compound; symmetry; case; functional; remark; result
NiCp2 adsorbed on bare C54-TiSi2(001); -; coverage 0.64 per nm², intact; r2SCAN+rVV10; "partly dissociated, with a bond stretched by over 18%; the thin slab distorts; the surface is metastable, as it has a lower form; a bond of the surface opens"; "deformation energy of the surface 2.58 eV; interaction energy of the deformed adsorbate and surface -9.85 eV"
gas-phase reaction Ir(Me-amd)(CO)2 + HCOOH → Ir(HCOO)(CO)2 + HMe-amd; -; HMe-amd: N,N'-dimethylacetamidine, Me-amd: N,N'-dimethylacetamidinate; ωB97X-D3(BJ); -; "Ir-N distance (reacting bond in the first reactant) 2.08 Å; Ir-N Mayer bond order (reacting bond in the first reactant) 1.02; Hirshfeld charge on the Ir in the first reactant 0.06 e; H-O distance (reacting bond in the second reactant) 0.97 Å; H-O Mayer bond order (reacting bond in the second reactant) 0.95"
hydroxylated α-Al2O3(0001), with 15.3 bridging OH per nm²; -; reaction O-H* + InCp → O-In* + CpH (first ligand exchange), 1.37 nm² cell; r2SCAN+rVV10; -; "Hirshfeld charge of the reacting In atom (at the transition state) 0.34 e; highest occupied level of the slab (after the step, with any gaseous product gone, relative to vacuum) -5.13 eV; lowest unoccupied level of the slab (after the step, with any gaseous product gone, relative to vacuum) -1.31 eV; change in the cell's outward dipole (after the step, with any gaseous product gone, from the surface before the step) -0.30 e Å"
hexagonal GaN (gallium nitride); P63mc; F_N at an a-type edge threading dislocation, Burgers vector 1/3⟨11-20⟩, line along [0001], glide plane (1-100), core structure: 8 ring, one defect per 10.4 Å of line; HSE06 on r2SCAN geometries; not checked against measurements; "most stable charge state (at the core, Fermi level at mid-gap) 0.00 e; most stable charge state (in the bulk, Fermi level at mid-gap) 2 e; transition level above the bulk valence band (+2/+1, at the core) 1.34 eV; transition level above the bulk valence band (+1/0, at the core) 1.44 eV; transition level above the bulk valence band (0/-2, at the core) 2.22 eV; transition level above the bulk valence band (+2/0, in the bulk) 2.68 eV"
AlN (aluminum nitride); -; H-Li pair (H_{i}–Li_{Al}), charge +1, spin 1, about Cs symmetry, nucleus: N with 3 Al at 1.85 to 1.86 Å and 1 Li at 1.90 Å, 3.37 Å from the atom with the most spin; r2SCAN on HSE06 geometries; the ground state is unsure; "quadrupole coupling eQVzz/h of ¹⁴N -0.19 MHz; net spin on the atom (in its Voronoi cell) 0.097 electrons"
gas-phase oxidative addition RhCp + H2S → RhHCp(SH); -; -; transition-state theory with Eckart tunneling on PBE0-D3(BJ)//ωB97X-D3(BJ); "the same calculation in ωB97M-V missed its lab check on rates; in ωB97M-V at 300 °C it's limited by collisions, so only an upper bound; part of the path wasn't followed, so the barrier may be higher; needs a change of spin, so may be far slower; overstated, as the saddle lies below the reactants; may be far slower at low pressure"; "log10 of the rate constant in cm³ molecule⁻¹ s⁻¹ (100 °C, triplet path, high-pressure limit) -9.4; log10 of the rate constant in cm³ molecule⁻¹ s⁻¹ (200 °C, triplet path, high-pressure limit) -9.3; log10 of the rate constant in cm³ molecule⁻¹ s⁻¹ (300 °C, triplet path, high-pressure limit) -9.3; log10 of the rate constant in cm³ molecule⁻¹ s⁻¹ (400 °C, triplet path, high-pressure limit) -9.3"
reaction Pt(CH3)3(Cp)* + O* → Pt(CH2)(CH3)2(Cp)* + OH* on Pt(111); -; -; harmonic transition-state theory on RPBE//rev-vdW-DF2; -; "log10 of the forward rate constant in s⁻¹ (200 °C, per site at unit coverages) 2.0; log10 of the forward rate constant in s⁻¹ (300 °C, per site at unit coverages) 3.8; log10 of the forward rate constant in s⁻¹ (400 °C, per site at unit coverages) 5.1"
amorphous oxide of In and Ga in the atomic ratio 3:1; -; "In atom (with a share of the trapped electrons; neighbours O at 2.13, 2.20, 2.21, 2.25 and 2.33 Å; nearest metal In at 3.02 Å; 2.36 Å from the defect) at an O vacancy holding one H (charge -1; as H on metal; the missing O was bonded to 4 In; nearest metals In at 1.7 Å, In at 2.3 Å, In at 2.4 Å, In at 2.7 Å and In at 3.2 Å)"; LAK ΔSCF on r2SCAN geometries; "not checked against measurements; a learned potential made the glass; it may ionize in a larger cell; metals trap two of the electrons, and in HSE06 such forms are almost never as stable as charge +1; without the cell's charged background, about 0.2 eV higher per unit of positive charge"; core-level In 3d binding-energy shift (relative to its element's mean in the defect-free film) -0.54 eV
gas-phase dissociative electron attachment e⁻ + Fe(CO)3(py) → Fe(CO)2(py)⁻ + CO; -; py: pyridine; PBE0-D3(BJ)//ωB97X-D3(BJ); "not checked against measurements; a ground state's spin is unsure"; thermochemical threshold energy at 0 K 0.45 eV
copper thermal ALD on Cu(111), metal precursor [CuI]3, co-reactant Si2H6; -; doses: 10 Pa for 2 s then 100 Pa for 10 s, with 5 s purges; a mean-field microkinetic model on optB88-vdW//rev-vdW-DF2 (worse than guessing on published processes); "this model missed its lab check; growth may be false or begin too cold, as the functionals may put it too far downhill; self-limited growth, with solid Cu15Si4 favoured"; net Cu growth per cycle (200 °C) 0.70 atoms/nm²
the reaction RhCl(PF3)2* → RhCl(PF3)* + PF3* on Rh(211) precovered with 7.9 NH per nm²; -; 1.78 nm² cell; optB88-vdW//rev-vdW-DF2; "the same calculation in rev-vdW-DF2 missed its lab check on clean surfaces' barriers; an adsorbed state may be short-lived; it may split as it lands; the saddle has no imaginary mode on a rigid slab"; activation barrier from the adsorbed reactant 0.11 eV
additional C atom in a-Ta50C25N25; -; in one cell, at the highest saddle of the easiest endless path, with nearby atoms N 1.92, Ta 2.10, Ta 2.16, Ta 2.18, Ta 2.33 Å away, without zero-point energy; RPBE on rescaled r2SCAN geometries; "not checked against measurements; a most stable site has a host atom moved to another place, and a lower one may have been missed; exchange with the host's own atoms wasn't searched, and may be easier; for H in metallic glasses such barriers are mostly above the measured ones; a learned potential made the glass"; activation energy of diffusion 3.03 eV
HfZrO4 (HZO); Pc; interstitial N atom (N_{i}), net spin 1 μB at charge -2 and 0 μB at charge -3; DD-r2SCAN; "one charge is never the lowest (negative U); the same atoms are lower as another defect; the host also self-traps holes; such barriers missed their lab check, and real ones can be far lower"; Marcus capture barrier (hole capture at charge -3) 0.39 eV
*HCOOH → *CHOH + *O on Ru(0001) predosed with fluorine to 11.8 atoms nm⁻²; -; 1.02 nm² cell; rev-vdW-DF2; -; "O-C distance in the transition state (breaking bond) 1.58 Å; magnitude of the transition state's imaginary frequency (rigid slab) 332 cm-1; net Bader charge on the adsorbate in the transition state -0.17 e; zero-point correction to the forward barrier -0.08 eV"
first saddle point on the reaction path for Al–As bond rupture by HF in water-solvated Al(OH)2(H2O)-AsH2 (cluster model for AlAs); -; "3 further explicit waters, etchant at 1 mol/L, a path on which the metal first binds the new group; at this point: Al-F forms and 2 H transfers"; ωB97M-V/SMD//B3LYP-D4; -; "Al-As Wiberg bond order (bond to the leaving group) 0.82; intrinsic atomic orbital charge on the central Al 1.28 e; intrinsic atomic orbital charge on the leaving As -0.31 e; Al-F Wiberg bond order (forming bond) 0.17"
amorphous In-Ga-Zn oxide (In:Ga:Zn = 2:1:2); -; "Zn atom (bonded to 4 O; 2.45 Å from the defect) at an O vacancy (charge +2; the missing O was bonded to 1 In and 3 Zn; nearest metals Zn at 1.9 Å, Zn at 2.4 Å, Zn at 2.4 Å, In at 2.6 Å and Zn at 3.1 Å)"; HSE06 on r2SCAN geometries; "such values missed their lab check; a learned potential made the glass"; quadrupole coupling C_Q of ⁶⁷Zn -20.6 MHz
a-In–Ga–Zn–O with cation ratio In:Ga:Zn = 3:2:1; -; "O atom (bonded to 1 In and 2 Ga; 3.48 Å from the defect) at interstitial H (charge +1; as a hydroxyl; nearest metals Zn at 2.4 Å, In at 2.6 Å, Zn at 2.8 Å, Ga at 3.2 Å and Ga at 3.4 Å)"; LAK on r2SCAN geometries; "such values missed their lab check; a learned potential made the glass"; quadrupole coupling C_Q of ¹⁷O 5.83 MHz
dehydrated amorphous SiO2 surface exposing strained silicon atoms and bearing 1.4 free OH groups per square nanometer; -; "C atom (bonded to H, 2 C and Mg; C-C 1.37 to 1.48 Å, C-Mg 2.34 Å) of intact adsorbed MgCp2, coverage 0.69 per nm²"; r2SCAN+rVV10; "one small patch, and a learned potential made the glass; the surface is metastable, as it has a lower form; partly dissociated, with a bond stretched by over 18%; at best metastable, as a reacted form is lower"; "bond length C-H 1.08 Å; height above the adsorbate-free surface's top heavy atom 1.4 Å"
cubic Ir (iridium); Fm-3m; randomly distributed substitutional Rh on Ir sites, 25.0 per 100 lattice sites; DFT-PBEsol; -; density of states at the Fermi level 0.92 states/(eV atom)
monoclinic HfO2; P21/c; La on Hf's site next to Lu on Hf's site, charge -1, spin 1/2, about C1 symmetry, nucleus: Hf with 7 O at 2.04 to 2.22 Å, 3.03 Å from the atom with the most spin; DFT-HSE06; "this charge is never the stable one; the isotropic part lacks core polarization"; "principal ¹⁷⁷Hf hyperfine value (smallest in size) -6.27 MHz; principal ¹⁷⁷Hf hyperfine value (middle in size) -6.55 MHz; principal ¹⁷⁷Hf hyperfine value (largest in size) -7.44 MHz"
monoclinic zirconia; -; Y-Mg pair (Y_{Zr}–Mg_{Zr}), charge 0, spin 1/2, about C1 symmetry, nucleus: Zr with 7 O at 2.06 to 2.32 Å, 2.32 Å from the atom with the most spin; DD-PBE0 on HSE06 geometries; the isotropic part lacks core polarization; axial ⁹¹Zr hyperfine coupling b (A∥ = a + 2b) -0.56 MHz
cubic Al8SbAs7; F-43m; Zr at the Al position (Zr_{Al}), an ordered alloy, on the 16e site with 4 As neighbours at a mean 2.48 Å; DFT-HSE06; "a further charge may be stable; this method missed its lab check"; "highest stable charge 1 e; lowest stable charge 0.00 e"
gas-phase ligand exchange between Zr(N(CH3)2)4 and AlH3 yielding ZrH(N(CH3)2)3 and AlH2(N(CH3)2); -; -; collision-limit rate theory on PW6B95-D3(BJ)//ωB97X-D3(BJ); "not checked against measurements; no saddle was found, and the real rate may be far lower; the pair may be trapped as a complex"; "log10 of an upper bound on the rate constant in cm³ molecule⁻¹ s⁻¹ (100 °C, high-pressure limit) -9.4; log10 of an upper bound on the rate constant in cm³ molecule⁻¹ s⁻¹ (200 °C, high-pressure limit) -9.3; log10 of an upper bound on the rate constant in cm³ molecule⁻¹ s⁻¹ (300 °C, high-pressure limit) -9.3; log10 of an upper bound on the rate constant in cm³ molecule⁻¹ s⁻¹ (400 °C, high-pressure limit) -9.3"
bimolecular gas-phase exchange MoO(CH3)Cl3 + Al(CH3)3 → MoO(CH3)2Cl2 + Al(CH3)2Cl; -; -; transition-state theory with Eckart tunneling on PW6B95-D3(BJ)//ωB97X-D3(BJ); "not checked against measurements; overstated, as the saddle lies below the reactants"; "log10 of the rate constant in cm³ molecule⁻¹ s⁻¹ (100 °C, high-pressure limit) -12.3; log10 of the rate constant in cm³ molecule⁻¹ s⁻¹ (200 °C, high-pressure limit) -13.1; log10 of the rate constant in cm³ molecule⁻¹ s⁻¹ (300 °C, high-pressure limit) -13.5; log10 of the rate constant in cm³ molecule⁻¹ s⁻¹ (400 °C, high-pressure limit) -13.8"
otherwise clean 2×1-reconstructed Si(001) under an in-plane strain of −3.0%; -; "reaction SiH2Cl* → SiH2* + Cl* (decomposition of an adsorbed fragment; the group's Cl moves to a surface Si atom that is three or more bonds from its site, and its Si atom bonds to a surface Si atom that is two bonds from its site) at the two atoms of one dimer (Si-SiH2Cl and Si-Cl), 2.22 nm² cell"; r2SCAN+rVV10; "this method missed its lab check on barriers; a state with two lone dangling bonds may have a lower, spin-polarized form; the reference surface relaxed to a lower form"; "activation barrier 0.40 eV; reverse barrier 0.93 eV"
CH2CNH(ads) on CoSi2(110) with Co/Si termination; -; -; detailed balance with unit sticking on r2SCAN+rVV10//rev-vdW-DF2; the same calculation in rev-vdW-DF2 missed its lab check on binding energies; "log10 of the desorption rate constant in s⁻¹ (200 °C) -9.1; log10 of the desorption rate constant in s⁻¹ (300 °C) -4.3; log10 of the desorption rate constant in s⁻¹ (400 °C) -1.0"
the reaction Ru(CO)4* → Ru(CO)3* + CO* on Al-terminated RuAl(100) precovered with 5.6 CH3 per nm²; -; 1.07 nm² cell; RPBE//rev-vdW-DF2; the layer rearranges into a higher form than its reference, and a lower one may exist; "energy of the transition state relative to the gas-phase reactant 0.66 eV; energy of the transition state less that on the clean surface, both relative to the gas 2.60 eV"
a-In–Ga–Zn–O with cation ratio In:Ga:Zn = 1:2:1; -; "In atom (bonded to 6 O; 2.91 Å from the defect) at an O vacancy holding one H (charge +1; as H on metal; the missing O was bonded to 1 In and 2 Ga; nearest metals Ga at 1.6 Å, Ga at 2.8 Å, In at 2.8 Å, In at 2.9 Å and Zn at 3.2 Å)"; DFT-r2SCAN; "such values missed their lab check, which had only other elements; a learned potential made the glass"; "quadrupole coupling C_Q of ¹¹⁵In 221 MHz; field-gradient asymmetry η 0.61"
splitting of surface-bound Si3H8 into surface-bound SiH3SiH2SiH2 and H on the Co/Si-terminated (100) face of CoSi already carrying 3.4 CO adsorbates per square nanometer; -; 1.17 nm² cell; rev-vdW-DF2; -; "Si-H distance in the transition state (breaking bond) 2.60 Å; magnitude of the transition state's imaginary frequency (rigid slab) 358 cm-1; net Bader charge on the adsorbate in the transition state 0.02 e; zero-point correction to the forward barrier -0.05 eV"
gas-phase metathesis Ni(C3H5)(C5H5) + GeH4 → NiH(C5H5) + GeH3CH2CHCH2; -; -; r2SCAN-D4//ωB97X-D3(BJ); "not checked against measurements; the saddle lies below the separated products"; activation enthalpy at 298 K (from separated reactants, triplet path) 131.6 kJ/mol
β-Si3N4(0001) covered with NH2 (6.0 nm⁻²) and NH (6.0 nm⁻²); -; band of the antisymmetric Hf-N stretch of NH2 bonded to Hf (2 modes per cell) at the reacting site before the step N-H* + N-Hf(NH2)3* → (N)2Hf(NH2)2* + NH3 (earlier: HfCl4 binds at N-H and loses Cl as HCl, then NH3 replaces the grafted group's Cl with NH2, releasing HCl (three times)), 1.5 nm² cell; r2SCAN+rVV10; "such values missed their lab check in r2SCAN+rVV10; less sure, as it couples to atoms that were held"; "harmonic wavenumber of the band's lowest mode 494 cm-1; harmonic wavenumber of the band's highest mode 520 cm-1; harmonic wavenumber (as seen by a field normal to the surface) 494 cm-1; harmonic wavenumber (as seen by a field parallel to the surface) 516 cm-1"
polar orthorhombic (Pca21) Hf0.5Zr0.5O2 with Mg on 6.25% of the cation sites and compensating vacancies on 3.12% of the O sites; -; (001) film at 0% biaxial strain, one quasi-random Hf15Zr15Mg2O62 cell, lowest unconstrained path found for polarization reversal in 32 formula units; r2SCAN+rVV10; not checked against measurements; switching barrier 28.3 meV per formula unit